Simulation summary

DFT (PBEsol) run on C in Fd-3m, substitutional sodium atom, +1 charge state with 2 unpaired e⁻ (remark: its small supercell probably lowers the symmetry; rough, as its spin state depends on the k-points) finished: d(Na–C) to the closest C atom = 1.90 angstrom, d(Na–C) for the 2nd–4th nearest C atoms = 1.91 angstrom
DFT (PBEsol) run on 4H-SiC in P63mc, Na on Si's site, 4H polytype, quasi-cubic (k) Si site, charge -3 (remark: from a small supercell, whose images affect the defect strongly) finished: distance between Na and its 3 nearest C neighbours = 2.16 angstrom, spring constant along the Na–C axis for each of the 3 nearest C atoms = 6.4 eV/Å², 4th shortest Na–C interatomic distance = 2.19 angstrom, bond-stretching force constant k between Na and its 4th closest C atom = 5.7 eV/Å²